Simulation summary

With rev-vdW-DF2, we obtain for the cleavage of CH₃CH₂I* into CH₂CH₂I* and H* on the (111) face of iridium predosed with 2.5 Me-amd per square nanometre (1.61 nm² cell, Me-amd: N,N'-dimethylacetamidinate) (remark: this method missed its lab check on clean surfaces' barriers) an Ea from the adsorbed reactant of 0.81 eV, a transition-state energy relative to the separately adsorbed products of 0.95 eV and a transition-state energy referenced to the vapour-phase reactant of 0.06 eV.

Calculations on the reaction Al(hfac)(CH3)* → Al(hfac)* + CH3* on Rh(100) (hfac: hexafluoroacetylacetonate) with rev-vdW-DF2 (remark: this method missed its lab check) yield an Ea from the adsorbed reactant of 0.69 eV.

With RPBE//rev-vdW-DF2, we obtain for the reaction chd* → cyclo[CH₂CHCHCHCHCH]* + H* on Ru(0001) precovered with 5.9 Cl per nm² (1.02 nm² cell, chd: 1,3-cyclohexadiene) (remark: the reactant is unbound in this method, so this means little) an Ea from the adsorbed reactant of 0.28 eV.

With r²SCAN+rVV10//rev-vdW-DF2, we obtain for AlH(CH₃)₂* → Al(CH₃)₂* + H* on the Al-terminated RuAl(100) surface with 1.9 PF₃/nm² preadsorbed (A = 1.07 nm²) (remark: the same calculation in rev-vdW-DF2 missed its lab check on clean surfaces' barriers; it may split as it lands) an Ea from the adsorbed reactant of 1.03 eV.

With rev-vdW-DF2, we obtain for HCHO* → HCO* + H* on Mo(110) already carrying 4.5 × 10¹⁴ N(CH₃)₂/cm² (A = 1.12 nm²) (remark: this method missed its lab check on clean surfaces' barriers; the layer rearranges into a higher form than its reference, and a lower one may exist) an Ea from the adsorbed reactant of 0.50 eV, a transition-state energy relative to the separately adsorbed products of 1.02 eV and a transition-state energy relative to that on the clean surface, both referenced to the gas phase of 0.60 eV.